Simulation summary

crystal  symmetry  case  theory  result  experiment
intermetallic CrAg  P4/nmm  -  r2SCAN meta-GGA  magnetic moment 0.00 μB per atom  -
Au₂OsO₆ (gold osmium oxide)  P1̄  non-spin-polarized  r2SCAN meta-GGA  computed band gap 0.32 eV  -
intermetallic MnFe₃Al  P2₁/c  -  r2SCAN meta-GGA  magnetic moment 2.17 μB per atom  -
Ba₂Ge (barium germanide)  Pnma  -  r2SCAN meta-GGA  bulk modulus 22 GPa  -
Nb₃CrFe₃Co₃Ge₂  P3m1  -  r2SCAN meta-GGA  largest atomic moment 3.18 μB; magnetisation 0.33 T; size of the spin polarisation at Fermi level 7 %  -
rhombohedral Ni₃Se₂  R32  -  the RPA on formation and cohesion (on r²SCAN's orbitals)  formation energy by the RPA -0.28 eV per atom; cohesive energy by the RPA 3.78 eV per atom  formation enthalpy = -0.3721 eV/atom (298.15 K, direct reaction calorimetry)
CaAl2HfO6  P4/mmm  -  r2SCAN meta-GGA  volume 12.1 Å³ per atom  -
Sc₂GaB₂ (scandium gallium boride)  P3̄m1  -  r2SCAN meta-GGA  density 4.19 g/cm³; energy above competing phases 237 meV/atom; cohesive energy 5.23 eV/atom; states at Fermi level 0.61 per eV per atom  -